Calculated properties

formula & space group & functional & remark & highest-frequency Γ mode without LO–TO splitting [cm⁻¹] \\
\hline
BaBiHgRb & #216 & DFT (PBEsol) & without LO-TO splitting & 90 \\